Computed values

titanium chromium phosphide (TiCrP) (No. 189), (10-10) surface plane, 5.5 Å film
functional: LDA
remark: doubtful
density of states within about 0.2 eV of the Fermi level: 0.956 states/eV per atom

(0 0 1) C54-titanium disilicide surface, 6.4 Å film
functional: MS2
density of states within about 0.2 eV of the Fermi level: 0.832 states/eV per atom

CrFe2 intermetallic (No. 164)
functional: PBEsol
density of states within about 0.2 eV of the Fermi level: 1.001 states/eV per atom
mean Fermi velocity: 3.367 10⁵ m/s
spin polarisation near the Fermi level: 15.86 %
largest spin moment on one atom: 1.963 μB

zirconium tungsten ruthenium silicide (Zr3WRu2Si3) (No. 38), (0 1 0) surface plane, 5.9 Å film
functional: r2SCAN
density of states within about 0.2 eV of the Fermi level: 0.877 states/eV per atom

B33 ZrNi (No. 63)
functional: PBEsol
density of states within about 0.2 eV of the Fermi level: 0.688 states/eV per atom
mean Fermi velocity: 3.135 10⁵ m/s

Hg2 I1 P1 (No. 160), two-dimensional crystal, 3 layers
functional: LDA
density of states within about 0.2 eV of the Fermi level: 0.077 states/eV per atom

(11-20) iron platinum surface (No. 166), 8.1 Å film
functional: PBEsol
density of states within about 0.2 eV of the Fermi level: 0.891 states/eV per atom
spin polarisation near the Fermi level: -57.71 %
largest spin moment on one atom: 3.079 μB

Nb1 S2 Se2 Sn1 (No. 10), two-dimensional crystal, 1 layer
functional: LDA
remark: doubtful: the cell's symmetry or starting geometry may have kept it from a lower structure
density of states within about 0.2 eV of the Fermi level: 0.479 states/eV per atom